Compound	Space group	Method	Remark	Result
trigonal CdCl6CsSb	P312	r2SCAN meta-GGA	-	cell volume per atom 35.8 A^3/atom
hexagonal Al2Pd	P-62m	HSE06 hybrid DFT	-	enthalpy of formation -0.70 eV per atom
Cd3Hg2Te5	Imm2	HSE06 hybrid DFT	doubtful: it includes the strain energy of another functional's geometry	enthalpy of formation -0.47 eV per atom
InAlGa2AsSb3	Pm	HSE06 hybrid DFT	-	cell volume per atom 28.9 A^3/atom
trigonal F6HgLiRb	P312	HSE03	-	cell volume per atom 17.7 A^3/atom
tetragonal AgCuSe4SiZn	I-4	GGA-PBEsol	-	average electron effective mass 0.09 m0
ZrAgZnIn	P4mm	HISS	-	theoretical bandgap 0.00 eV
ScIr2Ga2	I4/mmm	GGA-PBEsol	-	bulk modulus K 158 GPa